r²SCAN ΔSCF on r²SCAN+rVV10 geometries gives a Ti atom (in C7H11NTi; bonded to N and 5 C, and to 2 O of the surface) of the adsorbed product of the step O-H* + O-Ti(C5H5)(NMe2)2* → (O)2Ti(C5H5)(NMe2)* + HNMe2 (earlier: TiCp(NMe2)3 binds at O-H and loses NMe2 as HNMe2) on OH-terminated anatase TiO2(001) (4.7 terminal OH nm⁻²) (adsorbed at an areal density of 0.78/nm²) (remark: its lab check passed, but had no case like this; the real surface's full reconstruction is left out; the product may have lower forms; less sure for a transition metal in a compound) a core-level Ti 2p3/2 binding-energy shift (relative to the substrate's own line) of -1.59 eV, an initial-state part of the Ti 2p3/2 shift (relative to the substrate's own line) of -1.65 eV and a final-state (screening) part of the Ti 2p3/2 shift (relative to the substrate's own line) of 0.06 eV.
PBEsol ΔSCF on r²SCAN+rVV10 geometries predicts that a Ti atom (bonded to 4 O) of intact adsorbed Ti(OiPr)4 on pristine iridium (111) substrate (adsorbed at an areal density of 0.63/nm²) (remark: not checked against measurements; less sure for a transition metal in a compound) has a core-level Ti 2p3/2 binding-energy shift (relative to Ti bonded to 4 O in gaseous Ti(OiPr)4, after adding the adsorbate-free surface's work function) of -0.37 eV.
PBEsol ΔSCF on r²SCAN+rVV10 geometries gives a surface Ti atom (bonded to 5 N, and to O of the adsorbate; 0.2 Å above the adsorbate-free surface's top heavy atom) beside the adsorbed product of the step H2O → OH* + H* (H2O dissociates at a bond to H) on clean TiN(100) (adsorbed at an areal density of 0.86/nm²) (remark: its lab check passed, but had no case like this; the product may have lower forms) a core-level Ti 2p3/2 binding-energy shift (relative to the substrate's own line) of 0.74 eV.
PBEsol ΔSCF on r²SCAN+rVV10 geometries gives a surface Ti atom (bonded to 8 Si, and to Cl and W of the adsorbate; level with the adsorbate-free surface's top heavy atom; one of 2 alike) beside reacted WCl6 (split into Cl3W (on Si and Ti) and 3 × Cl (on Ti)) on clean C54-TiSi2(001) (adsorbed at an areal density of 0.64/nm²) (remark: its lab check passed, but had no case like this; the thin slab distorts; the surface is metastable, as it has a lower form; other products may be lower) a core-level Ti 2p3/2 binding-energy shift (relative to the substrate's own line) of 0.59 eV.